DFT-r2SCAN predicts that a Zn atom (bonded to 4 O; 3.97 Å from the defect) at an O vacancy holding one H (charge -1; as H on metal; the missing O was bonded to 4 Zn; nearest metals Zn at 1.7 Å, Zn at 1.8 Å, Zn at 1.9 Å, Zn at 2.1 Å and Zn at 3.2 Å) in amorphous InZnO_x (In/Zn = 1/5) (remark: not checked against measurements; a learned potential made the glass; it may ionize in a larger cell; metals trap two of the electrons, and in HSE06 such forms are almost never as stable as charge +1; without the cell's charged background, about 0.2 eV higher per unit of positive charge; with the core hole its sign may differ) has a Zn 1s binding energy shift in the initial-state approximation, relative to the Zn mean in the pristine film of -0.25 eV and a change in the atom's initial-state Zn 1s binding energy on introducing the defect of -0.23 eV.
DFT-r2SCAN predicts that a Zn atom (bonded to 4 O; 3.49 Å from the defect) at an O vacancy holding two H (charge 0; as two H on metals; the missing O was bonded to 4 Zn; nearest metals Zn at 2.0 Å, Zn at 2.1 Å, Zn at 2.4 Å, Zn at 2.8 Å and Zn at 2.9 Å) in amorphous GaZnO_x (Ga/Zn = 1/5) (remark: not checked against measurements; a learned potential made the glass; includes a lasting rearrangement of the glass; with the core hole its sign may differ) has a Zn 1s binding energy shift in the initial-state approximation, relative to the Zn mean in the pristine film of 0.07 eV and a change in the atom's initial-state Zn 1s binding energy on introducing the defect of -0.30 eV.
DFT-r2SCAN predicts that a Zn atom (neighbours O at 1.93, 2.01 and 2.08 Å; H at 1.58 Å; nearest metal Zn at 3.07 Å; 1.58 Å from the defect) at two interstitial H from a split H2 (charge 0; as one H on metal and a hydroxyl; the metals nearest to either H are Zn at 1.6 Å, Ga at 2.5 Å, Zn at 2.5 Å, Ga at 3.2 Å and In at 3.7 Å) in low-density a-InGaZnO4 model with ρ = 4.75 g·cm⁻³ (remark: not checked against measurements; a learned potential made the glass; with the core hole its sign may differ) has a Zn 1s binding energy shift in the initial-state approximation, relative to the Zn mean in the pristine film of -0.33 eV and a change in the atom's initial-state Zn 1s binding energy on introducing the defect of -0.48 eV.
DFT-r2SCAN gives a Zn atom (bonded to 5 O; 3.50 Å from the defect) at an O vacancy (charge +2; the missing O was bonded to 1 Ga and 3 Zn; nearest metals Ga at 2.1 Å, Zn at 2.7 Å, Zn at 2.8 Å, Zn at 2.9 Å and Ga at 3.2 Å) in amorphous Ga-Zn oxide (Ga:Zn = 1:1) (remark: not checked against measurements; a learned potential made the glass; includes a lasting rearrangement of the glass; without the cell's charged background, about 0.2 eV higher per unit of positive charge; with the core hole its sign may differ) a Zn 1s binding energy shift in the initial-state approximation, relative to the Zn mean in the pristine film of 0.29 eV and a change in the atom's initial-state Zn 1s binding energy on introducing the defect of 0.13 eV.
DFT-r2SCAN gives a Zn atom (bonded to 4 O; 3.21 Å from the defect) at an O vacancy holding two H (charge +2; as one H on metal and a hydroxyl; the missing O was bonded to 2 Ga and 1 Zn; nearest metals Ga at 1.8 Å, Ga at 1.9 Å, Zn at 3.2 Å, Ga at 3.4 Å and Ga at 3.5 Å) in amorphous GaZnO_x (Ga/Zn = 2/1) (remark: not checked against measurements; a learned potential made the glass; without the cell's charged background, about 0.2 eV higher per unit of positive charge; with the core hole its sign may differ) a Zn 1s binding energy shift in the initial-state approximation, relative to the Zn mean in the pristine film of -0.25 eV and a change in the atom's initial-state Zn 1s binding energy on introducing the defect of 0.61 eV.